Simulation summary

| formula | space group | theory | remark | result |
|---|---|---|---|---|
| Pb5GeTe6 | C2/m | SCAN+rVV10 | doubtful | hole mass (harmonic mean over directions) 0.089 m_e |
| PdKCs2Cl5F | Cm | PBEsol+DMFT | - | computed band gap 0.31 eV |